SiP2O7 (silicon pyrophosphate) [C2/c], NSP calculation by r2SCAN => formation energy -2.47 eV/atom
Y2TaS5 [P-1] by r2SCAN+rVV10 => magnetic moment 0.00 μB/atom
silver aluminum tin germanide Ag2AlSn3Ge3 [P-3m1] by r2SCAN => volume 24.9 Å³/atom
Sr2ZnGeS5 [Pbca] by r2SCAN => density 3.57 g/cm³, energy above competing phases 81 meV/atom, cohesive energy 4.04 eV/atom
niobium tungsten sulfide NbWS5 [P6_3mc] by r2SCAN+rVV10 (remark: the magnetic order is undecided) => largest atomic moment 0.29 μB, magnetisation 0.07 T, size of the spin polarisation at Fermi level 47 %, lead of parallel spins over the best other order 0.0 meV per magnetic atom
barium titanium telluride BaTi2Te4 [C2/m], (201) surface plane by r2SCAN => work function 4.74 eV
CaZn3S4 [P3m1] by r2SCAN => magnetic moment 0.00 μB/atom
Pb2Ni2O7 [Fd-3m], (110) surface by r2SCAN => surface energy 0.72 J/m2
chromium tantalum sulfide Cr3TaS8 [P-6m2] by r2SCAN => density 4.39 g/cm³, energy above competing phases 186 meV/atom, cohesive energy 4.29 eV/atom, states at Fermi level 0.19 per eV per atom
Mn-Co-Be-Al compound Mn2Co3Be20Al5 [I-4m2] by r2SCAN => volume 9.0 Å³/atom
CrRu [Pmma] by r2SCAN => volume 13.2 Å³/atom
manganese aluminum silicide MnAl9Si2 [P-3m1] by r2SCAN => volume 15.2 Å³/atom